Simulation summary

Task: estimate the r2SCAN result for Ba$_{6}$Au$_{3}$O (Cmc2$_{1}$).
Answer: barium 5d density of states at the Fermi energy per eV per barium atom 0.94, gold 5d density of states at the Fermi energy per eV per gold atom 0.032 and oxygen 2p density of states at the Fermi energy per eV per oxygen atom 0.063